Calculated properties

Calculations on monoclinic Ba2CuO2I (space group C2/m, monoclinic) with PBE yield a formation energy from the elements of -2.0 eV per atom. With PBE-D3(BJ), we obtain for SiO2 in the laumontite (LAU) framework at 1 bar and 270 K a framework energy relative to the quartz phase of 11.5 kJ/mol per T. Calculations on rhombohedral NaAlS2 (space group R-3m, rhombohedral) with r²SCAN yield a formation energy from the elements of -1.4 eV per atom. Calculations on ZnTe with 10% ZnSe, doped with 10^16 cm⁻³ N, grown at 1000 °C with anion share 0.4 with VASP (PBEsol with hybrid band edges) yield a log₁₀ of the free-hole density n_h in cm⁻³ of 17.10, a log₁₀ of the charge carried by compensating defects in e per cm³ of 14.37 and a supersaturation of the dopant of -0.222 eV. With r²SCAN, we obtain for Ca2Ru2Al (space group Immm) a formation energy from the elements of -0.2 eV per atom. Calculations on an orthorhombic Pd3Te2(100) slab (space group Cmcm, orthorhombic) with r²SCAN yield a work function of 4.7 eV. Calculations on Si: silicon with 2 Al and 1 As added, and 1 Si removed, in charge state +2, structure 5f7b4d with our DFT code (PBEsol) yield an E − E_initial of -0.13 eV. Calculations on trigonal Cs2HfF6 (space group P-3m1, trigonal) with r2SCAN with spin-orbit coupling, ΔSCF scaled to measurement yield a Bi³⁺ ¹S_0 → ³P_1 absorption energy of 4.78 eV. Calculations on ellisite (Tl3AsS3) (space group R3m, rhombohedral) with HSE06 yield a calculated minimum direct energy gap of 1.74 eV. With VASP (PBEsol with hybrid band edges), we obtain for 650 °C-annealed MoTe2 with a MoSe2 content of 10% and niobium doping of 10^20.2 cm⁻³ (growth conditions: 800 °C, anion share 0.6, 10^−0.5 bar hydrogen) (remark: in holes, at the solubility limit) a doping limit in cm⁻³ (log10) of 21.06. Calculations on YCu2 (space group Imma) with r2SCAN+rVV10 yield a magnetic moment per atom of 0.0 μB per atom. With PBEsol rigid separation, we obtain for TiN on 2.4 nm HfO2 and 0.7 nm SiO2, cap plane with 1 Al and 2 Zr, oxygen plane with 3 vacant, contact plane with 4 vacant, second plane with 2 O a work of separation of 8.30 J/m2. Calculations on a trigonal Mg3Ti2O5(10-10) slab (space group P-3m1, trigonal) with r²SCAN yield a surface energy per unit area of 1.7 J/m2. Calculations on cubic Mg3Ir4Ga8 (space group Pm-3m, cubic) with r²SCAN yield a magnetic moment per atom of 0.0 μB per atom. With r²SCAN, we obtain for trigonal PbSi2O6 (space group P-31m, trigonal) a magnetic moment per atom of 0.0 μB per atom. Calculations on the tellurium–tin defect in 4-micron-thick silicon with a doping level of 1e15/cm³ with VASP (PBE, full mesh) yield a VBM-referenced energy of the first level of 0.551 eV, a trap depth E_c − E_t of the last level of 0.334 eV and a base-10 logarithm of the dark current density of -17.4 A/cm². With r²SCAN, we obtain for a monoclinic Tm3Cu4Sn4(20-1) slab (space group C2/m, monoclinic) (remark: on (20−1), nearest to Sn and Tm) a r2SCAN NH3* dissociation barrier of 1.21 eV, a r2SCAN dissociative adsorption energy of NH3 (adjacent fragments) of -0.54 eV and a DFT-r2SCAN transition-state energy for bond cleavage in NH3 of -0.07 eV. Calculations on tetragonal Ce3Ni2B2N3 (space group I4/mmm, tetragonal) with r2SCAN+rVV10 yield a largest atomic magnetic moment of 0.49 μ_B, a volume magnetization μ_0M of 0.17 T, a magnitude of the spin polarization at the Fermi level of 10 % and a magnetic energy difference ΔE = E_other − E_FM (lowest-energy other order) of 1 meV per magnetic atom. With r²SCAN, we obtain for cubic NaNb3O3 (space group Pm-3m, cubic) a formation energy from the elements of -1.8 eV per atom. Calculations on rhombohedral GaAlS3 (space group R-3m, rhombohedral) with an optimally tuned hybrid with spin-orbit coupling yield a calculated band-gap energy of 3.3 eV. Calculations on cubic Fe2TaSi (space group Fm-3m, cubic) with r²SCAN yield a volume of 12 Å³ per atom. Calculations on rhombohedral ZrV2Ru5Ge2 (space group R-3m, rhombohedral) with r²SCAN yield a formation energy from the elements of -0.5 eV per atom. With DD-r2SCANH, we obtain for NaAlSiO4 (space group Pnma) an offset of the lowest direct gap above the band gap computed with DD-r²SCANH of 0.00 eV. With r2SCAN, from the Fermi surface, we obtain for monoclinic CaLa2PtGe2 (space group P21/m, monoclinic) a ⟨ħω_p⟩ of 1.10 eV. Calculations on a tetragonal LuNiBC(001) slab (space group P4/nmm, tetragonal) with learned potential, on a structure that it relaxed and DFT didn't yield a ΔE_ads of N* (MLFF energy, MLFF-optimised geometry) of -0.16 eV, a ΔE_ads of O* (MLFF energy, MLFF-optimised geometry) of -0.17 eV and an adsorption energy of N relative to that of O from a machine-learned potential (structures relaxed with the same potential) of 0.01 eV. Calculations on MnP-type NiSi (space group Pnma, orthorhombic) with r²SCAN yield a formation energy from the elements of -0.5 eV per atom. In experiments on it, the formation enthalpy is -0.464 eV/atom (298 K). Calculations on the (001) surface of AcNiGe (space group P4/nmm) (no spin) with r2SCAN+rVV10 yield a work function of 2.5 eV. Calculations on tetragonal NbCo2Ni (space group P4/mmm, tetragonal) with r²SCAN yield a formation energy from the elements of -0.1 eV per atom. Calculations on triclinic NaBi5Re2O16 (space group P-1, triclinic) with r2SCAN+rVV10 yield a magnetic moment per atom of 0.0 μB per atom. Calculations on tetragonal La5Ni6Si6 (space group I4/mmm, tetragonal) with r2SCAN+rVV10 yield a formation energy from the elements of -0.7 eV per atom. With r2SCAN+rVV10, we obtain for ThCoGa4 (space group Cmcm) a ρ_calc of 9.04 g/cm3, a formation energy with respect to competing phases of 2 meV/atom, an E_coh of 4.39 eV per atom and a Fermi-level density of states of 0.40 per eV per atom. Calculations on orthorhombic KTeF5 (space group Pnma, orthorhombic) with HSE06 yield a calculated band-gap energy of 6.9 eV.